First-principles data

Formula & Symmetry & Case & Theory & Result \\
\hline
TlInAsBr & Fmmm & - & DFT-PBE & electronic density of states at the Fermi level N(E$_F$) 0.205 states/eV per atom \\
Cd3SeTe2 & P-3m1 & at 1 GPa & DFT-r2SCAN & volume per atom 26.0 Å3/atom \\
HfTi$_3$N$_4$ & Cmmm & - & DFT-PBEsol & volume per atom 9.9 Å3/atom \\
HfZrVN3 & Imm2 & -1% biaxial strain in the (001) plane & DFT-PBEsol & distance from nitrogen to the furthest atom in its first coordination sphere 2.285 Å; out-of-plane strain ε$_⊥$ for the (001) orientation 0.810 % \\